DFT results

compound	space group	system	method	magnetic moment of Mn [μB]	magnetic moment of O [μB]
cobalt metal (Co)	Fm-3m	Mn_Co + O_i defect complex, 108-site supercell, 1.84 Å apart, sharing 3 host neighbours, O beside 3 Co	r²SCAN	3.26	0.08